Simulation summary

r²SCAN gives V2OSe2 (I4/mmm) a calculated energy band gap of 0.0 eV. r²SCAN gives Ti3B (Pnma, No. 62) a calculated energy band gap of 0.0 eV.